Formula, Space group, System, Functional, Remark, Result
TiZn2Si, "P4/mmm, #123", (001) plane strained biaxially by -2%, HSE06, -, volume 14 Å³/atom
Ca4BiSe2I, I4/mmm, -, PBEsol, without LO-TO splitting, highest zone-center phonon 211 cm-1